Computed values

crystal & case & theory & remark & result \\
\hline
a-InGaZnO (In:Ga:Zn = 1:1:2) & Ga atom (bonded to 5 O; to 4 O without the defect; 3.14 Å from the defect) at an O vacancy with one H 3.1 Å away (charge -1; as H on metal; the missing O was bonded to 2 Ga and 1 Zn; the metals nearest to the vacant site are In at 1.8 Å, Zn at 2.1 Å, Ga at 2.7 Å, In at 3.0 Å and Ga at 3.1 Å) & r2SCAN & such values missed their lab check; a learned potential made the glass; it may ionize in a larger cell; metals trap two of the electrons, and in HSE06 such forms are almost never as stable as charge +1 & C_Q (e²qQ/h) of ⁷¹Ga 17.1 MHz; electric field gradient asymmetry parameter 0.20 \\
c-In₂O₃ & vanadium-on-In substitution, charge 0, spin 1, on the In site with 6 O at a mean 2.19 Å, about C2 symmetry, nucleus: V with 6 O at 2.02 to 2.15 Å, part of the defect and with the most spin & DD-PBE0 on HSE06 geometries & - & Voronoi atomic spin population ρ 1.889 electrons \\
the reaction CuCl* → Cu* + Cl* on Al-terminated θ-CuAl2(001) precovered with 5.5 Cu per nm² & 1.46 nm² cell & harmonic transition-state theory on rev-vdW-DF2 & this method missed its lab check on clean surfaces' barriers; the surface itself rearranges; an adsorbed state may be short-lived; the layer has a lower arrangement that the search missed; the layer rearranges into a lower form than its reference; a lower path, on which other bonds change too, may exist & log10 of the site-normalized backward rate constant in s⁻¹ at unit coverages, 300 °C 6.6 \\
a-As₂Se₃ & reaction As-As + HCl → As-Cl + H-As of one molecule with one As-As bond, typical single bond, r = 2.48 Å, attacked As (2 Se, 1 As), leaving As (2 Se, 1 As, at 97° and 102° to the bond) & PBE0-D3(BJ) on r2SCAN+rVV10 geometries & a learned potential made the glass & computed Γ-point band gap of the cell before the molecule is introduced 2.72 eV; computed band gap Eg of the simulation cell (Γ point, pre-reactive complex) 2.71 eV \\
reaction Ru(MeCp)2* → Ru(MeCp)* + (MeCp)* on Ru(0001) precovered with 7.5 O per nm² & 1.59 nm² of surface per periodic cell & harmonic transition-state theory on rev-vdW-DF2 & this method missed its lab check on clean surfaces' barriers; DFT didn't follow the whole path; may be too fast, as any rise to the separated fragments isn't counted & log10 kf(200 °C) in s⁻¹ -7.3; log10 kf(300 °C) in s⁻¹ -3.7; log10 kf(400 °C) in s⁻¹ -1.2; log10 of the reactive sticking probability at 300 °C, assuming no blocking by the layer -9.4 \\
bare (001) surface of C54-TiSi₂ & surface Ti atom (bonded to H and 8 Si; level with the adsorbate-free surface's top heavy atom) beside intact adsorbed SiH3Cl, coverage = 0.64/nm2 & r2SCAN on r2SCAN+rVV10 geometries & the thin slab distorts; the surface is metastable, as it has a lower form; at best metastable, as a reacted form is lower & initial-state Bader charge of Ti (no core hole) 1.29 e; Ti Bader charge (core-hole state, incl. hole charge) 0.89 e \\
reaction 3 W(s) + AlH3(N(CH3)3)(g) → AlN(s) + 3 WC(s) + 6 H2(g) & - & RPBE//rev-vdW-DF2 & this method missed its lab check, putting depositions too far uphill & ΔE_rxn (electronic) -1.87 eV; Gibbs reaction energy at 200 °C, all gases at 1 bar each -5.41 eV; Gibbs reaction energy at 300 °C, all gases at 1 bar each -5.94 eV; Gibbs reaction energy at 400 °C, all gases at 1 bar each -6.47 eV \\
perovskite-phase SrZrO₃ with 1 indium substituted for zirconium and 1 hydrogen interstitial for every 8 formula units & lowest-energy config. found, stress = 0, SG P1, pseudocubic a ≤ b ≤ c & r2SCAN+rVV10 & this method missed its lab check; the cell is polar, so this may be a frozen ferroelectric's response & soft-mode wavenumber along a 216 1/cm; soft TO mode frequency for E ∥ b 216 1/cm; soft phonon frequency for polarization along c 117 1/cm; soft-mode fraction of the ionic dielectric constant along a 0.11; proportion of the ionic dielectric response along b arising from the soft phonon 0.24; ratio of the soft-mode dielectric strength to the ionic permittivity along c 0.14 \\
amorphous In-Ga-Zn oxide (In:Ga:Zn = 2:3:1) & In atom (bonded to 6 O; 3.27 Å from the defect) at an O vacancy with one H 2.0 Å away (charge -1; as H on metal; the missing O was bonded to 1 In and 2 Ga; the metals nearest to the vacant site are In at 1.5 Å, Ga at 2.0 Å, Ga at 2.6 Å, Zn at 3.3 Å and Ga at 3.4 Å) & LAK on r2SCAN geometries & such values missed their lab check, which had only other elements; a learned potential made the glass; it may ionize in a larger cell; metals trap two of the electrons, and in HSE06 such forms are almost never as stable as charge +1 & nuclear quadrupole interaction constant C_Q(¹¹⁵In) -200 MHz \\
diamond (C) & S-vacancy complex (S_C–V_C), charge 0, atom: C with 3 C at 1.51 to 1.57 Å and 1 S at 1.95 Å, 1.9 Å from the defect & r2SCAN ΔSCF & such values missed their lab check; one k-point can split like atoms by about 0.3 eV & ΔBE(C 1s) vs. defect-free bulk -0.82 eV; C 1s BE shift due to initial-state effects, relative to the perfect lattice -0.28 eV; final-state contribution to the C 1s core-level shift relative to the perfect crystal -0.54 eV \\
F_O in a-InGaZnO₄ & averaged over sites & r2SCAN & a learned potential made the glass; not checked against measurements; a lower hop is often missed; one hop doesn't show how mobile it is; the sites that gave a value needn't be typical & minimum hopping barrier Eb of F in charge state +1 1.79 eV \\
substrate-free HfO₂ film 6 cation layers thick, cut parallel to the (001) plane of the tetragonal P42/nmc crystal & both surfaces with 1 × (2 Cl in place of one O) per 25 Å² cell each, indexed to a 3.6 Å × 3.6 Å × 5.2 Å cell & one-shot HSE06 on r2SCAN+rVV10 orbitals and geometries & not checked against measurements; it may have no barrier to the lower form; only metastable; the k-mesh can miss a band edge & E_vac − E_CBM(bulk) averaged over both faces 3.62 eV \\